Simulation summary

## Nb₂V₅W₄ [P1̄, No. 2]
r²SCAN results
C45: -7.1 GPa
C46: 12.6 GPa
C56: -3.0 GPa

## Sb₂O(SO₄)(TeO₃) [P1̄, No. 2]
r²SCAN results
C45: -3.2 GPa
C46: -0.1 GPa
C56: 0.6 GPa

## Na2AlSi3O8(OH) [P-1]
r²SCAN results
C11: 125 GPa
C12: 34.2 GPa
C13: 31.8 GPa
C22: 97.7 GPa
C23: 34.7 GPa
C33: 77.3 GPa

## CaLa₂Ga₆ [P6/mmm, No. 191]
r²SCAN results
C11: 154 GPa
C12: 43.5 GPa
C13: 26.2 GPa
C33: 107 GPa
C44: 47.0 GPa

## Ba3Fe2TeO9 [P63mc]
r²SCAN+U results
C11: 211 GPa
C12: 90.6 GPa
C13: 61.6 GPa
C33: 250 GPa
C44: 44.4 GPa

## Sr2AgAu4Al3 [P-4m2]
r²SCAN results
C11: 102 GPa
C12: 51.4 GPa
C13: 76.7 GPa
C33: 100 GPa
C44: 20.4 GPa
C66: 17.2 GPa

## YPt₃Sn [I4mm, No. 107]
r²SCAN results
C11: 164 GPa
C12: 105 GPa
C13: 90.1 GPa
C33: 180 GPa
C44: 41.0 GPa
C66: 74.9 GPa

## ordered BeSnAs₁.₅P₀.₅ [C2, No. 5]
r²SCAN results
C44: 61.0 GPa
C55: 44.3 GPa
C66: 60.2 GPa
C15: -11.4 GPa
C25: -1.2 GPa
C35: 11.3 GPa

## AgBiO₂ [C2/m, No. 12]
r²SCAN results
C46: 5.4 GPa

## PdGeTe₃ [C2/m, No. 12]
r²SCAN+rVV10 results
C11: 32.4 GPa
C12: 12.5 GPa
C13: 13.1 GPa
C22: 102 GPa
C23: 18.6 GPa
C33: 28.4 GPa

## oP10-iron tetraboride
r²SCAN results
C44: 233 GPa
C55: 160 GPa
C66: 238 GPa

## alluaudite NaFe₃(PO₄)₃
r²SCAN+U results
C44: 35.8 GPa
C55: 67.6 GPa
C66: 37.5 GPa
C15: 16.7 GPa
C25: -1.0 GPa
C35: -9.7 GPa

## ZnSnF₄ [P1, No. 1]
r²SCAN results
C24: -1.9 GPa
C25: 1.8 GPa
C26: 0.1 GPa
C34: 3.7 GPa
C35: 1.1 GPa
C36: 0.1 GPa

## TiTa₂Ir₃ [Cmmm, No. 65]
r²SCAN results
C44: 116 GPa
C55: 115 GPa
C66: 152 GPa

## WPd₁₂In₃ [P4/mmm, No. 123]
r²SCAN results
C11: 240 GPa
C12: 142 GPa
C13: 144 GPa
C33: 224 GPa
C44: 81.7 GPa
C66: 92.3 GPa

## Mg₅TiPt₆ [Immm, No. 71]
r²SCAN results
C44: 87.5 GPa
C55: 89.6 GPa
C66: 82.1 GPa

## BaSc₄In₅ [P4/mmm, No. 123]
r²SCAN results
C11: 61.9 GPa
C12: 56.1 GPa
C13: 48.7 GPa
C33: 84.3 GPa
C44: 48.9 GPa
C66: 51.2 GPa

## Mn₂₄Co₅ [P1, No. 1]
r²SCAN results
C44: 55.9 GPa
C55: 69.2 GPa
C66: 65.7 GPa
C14: 1.2 GPa
C15: 1.3 GPa
C16: 1.8 GPa

## Y5Zr [Amm2]
r²SCAN results
C11: 81.6 GPa
C12: 21.8 GPa
C13: 28.9 GPa
C22: 90.2 GPa
C23: 31.0 GPa
C33: 82.7 GPa

## SrYGa₃ [Cmcm, No. 63]
r²SCAN results
C11: 92.8 GPa
C12: 28.5 GPa
C13: 33.0 GPa
C22: 125 GPa
C23: 39.7 GPa
C33: 109 GPa

## K₂C₄O₂S₂·2H₂O [P2₁/c, No. 14]
r²SCAN+rVV10 results
C11: 37.1 GPa
C12: 14.8 GPa
C13: 11.7 GPa
C22: 24.7 GPa
C23: 12.9 GPa
C33: 24.8 GPa

## descloizite (lead zinc vanadate hydroxide)
r²SCAN results
C44: 28.2 GPa
C55: 35.3 GPa
C66: 39.2 GPa

## ErMoB₃ [P2₁/m, No. 11]
r²SCAN results
C44: 186 GPa
C55: 148 GPa
C66: 171 GPa
C15: -17.6 GPa
C25: 1.2 GPa
C35: 37.5 GPa

## CaCrB₃O₇ [Cmme, No. 67]
r²SCAN+U results
C44: 127 GPa
C55: 115 GPa
C66: 90.6 GPa